{"formula": "Ta3Pt2B4", "sg": "Immm", "xc": "r2SCAN", "net magnetization [μ_B/atom]": 0.00}
{"formula": "LiY7Cu16O32", "sg": "P1", "xc": "HSE06", "remark": "the magnetic order is undecided", "net magnetization [μ_B/atom]": 0.07}
{"formula": "thiospinel Ni2CoS4", "sg": "Fd-3m", "xc": "r2SCAN", "net magnetization [μ_B/atom]": 0.10}
{"formula": "Yb2Pa2O7", "sg": "Fd-3m", "xc": "r2SCAN", "remark": "the magnetic order is undecided", "net magnetization [μ_B/atom]": 0.18}
{"formula": "Sc2HfCO2", "sg": "P63/mmc", "xc": "LDA", "net magnetization [μ_B/atom]": 0.00}
{"formula": "ThMnAsN", "sg": "P4/nmm", "xc": "r2SCAN", "net magnetization [μ_B/atom]": 0.00}
{"formula": "Ti2FeHg2", "sg": "I4/mmm", "xc": "r2SCAN", "net magnetization [μ_B/atom]": 0.00}
{"formula": "Li2MgNi2CuAs3", "sg": "Amm2", "xc": "r2SCAN", "net magnetization [μ_B/atom]": 0.00}
{"formula": "BaYCuTe2Se", "sg": "Cmcm", "xc": "r²SCAN+rVV10", "net magnetization [μ_B/atom]": 0.00}
{"formula": "YAg3", "sg": "I4/mmm", "xc": "r2SCAN", "net magnetization [μ_B/atom]": 0.00}
{"formula": "Ta18W12TlIn5", "sg": "Pmmn", "xc": "r2SCAN", "net magnetization [μ_B/atom]": 0.00}
{"formula": "LiZn6Al17Te32", "sg": "P-4", "xc": "HSE06", "net magnetization [μ_B/atom]": 0.00}